First-principles data

compound, symmetry, system, method, remark, result, observed
AgCu5Pt4, Pmmm, -, MS-PBEl, doubtful: it includes the strain energy of another functional's geometry, heat of formation -0.09 eV per atom, -
Al2O11Si2Sn2, P-1, -, optB88-vdW, doubtful: it includes the strain energy of another functional's geometry, heat of formation -2.45 eV per atom, -
Cd3Hg2MgTe6, P3m1, "+3.6% uniaxial strain along [1-100], other dimensions held", r2SCAN, -, "elastic strain energy 8.069 meV/atom; uniaxial stress (+ tensile, − compressive) 2.004 GPa", -
AlCo2Ga, Fm-3m, -, r2SCAN, -, softest optical mode frequency at q = 0 (negative if unstable) 242.2 1/cm, -
D022 Al3V, -, +6.75% shear strain between [100] and [001], PET-OMat-S (machine-learned potential), without LO-TO splitting, highest-frequency Γ mode without LO–TO splitting 388 1/cm, -
AgNCO, P21/m, +2% biaxial strain in the (001) plane, HISS, -, theoretical bandgap energy 5.14 eV, -
Ca2Rh3Cd, R-3m, -, rVV10, -, density of electronic states g(E) within roughly 0.2 eV on either side of the Fermi level 1.001 states/eV per atom, -
HfAu2, I4/mmm, -, PBEsol, -, unit-cell edge length a 3.518 angstrom; unit cell dimension c 8.658 angstrom; density ρ 17.74 g/cm³; mean NN distance 2.870 angstrom, a = 3.52 Å (MoSi2 type)
Ba2O4Pd, Cmmm, -, r²SCAN+D3(BJ), -, mean atomic volume 19.3 Å3/atom, -
InNb3Zn2, P4/mmm, -, MACE-MPA-0 (machine-learned potential), -, elastic constant C44 103.6 GPa; Poisson's ratio (Hill) 0.324; polycrystalline P-wave velocity 5.250 km s⁻¹; aggregate shear-wave velocity VS 2.681 km s⁻¹; elastic Debye temperature θD 346.1 K, -
CdSbP, C2, +1% uniaxial strain along [100], PBEsol, doubtful: the gap is so narrow that the bands may be crossed or inverted, theoretical bandgap energy 0.09 eV, -
CrB-type SiSr, -, -, r²SCAN+rVV10, -, density of electronic states g(E) within roughly 0.4 eV on either side of the Fermi level 0.362 states/eV per atom, -
HfIrGe, P-6m2, -, PBEsol, without LO-TO splitting, highest-frequency Γ mode without LO–TO splitting 245 1/cm, -
Al6P4AsSb, P3m1, -, PBEsol, -, softest optical mode frequency at q = 0 (negative if unstable) 41.08 1/cm; average lattice thermal conductivity at 300 K 20.83 W m-1 K-1; κL perpendicular to c at 300 K 27.48 W m-1 K-1; directionally averaged lattice thermal conductivity at 300 K without isotope scattering 20.90 W m-1 K-1, -
CdGaSbSe, R3m, -, PET-OMat-S (machine-learned potential), -, mean atomic volume 30.0 Å3/atom, -
AlAsO4, P21, -, SCAN, doubtful: it includes the strain energy of another functional's geometry, heat of formation -2.20 eV per atom, AlAsO4 (P3121): formation enthalpy = -1431.1 kJ/mol (298.15 K)